First-principles data

Formula & System & Functional & Remark & E_seg at the most favorable segregation site, relative to a substitutional site in bulk Si (negative if bound) [eV] \\
\hline
Cu substituting for Si at the Σ5 (310)[001] symmetric tilt grain boundary in diamond-cubic Si & charge 0e, solute coverage 1/0.94 nm⁻² & DFT (r2SCAN) & not checked against measurements & -0.65 \\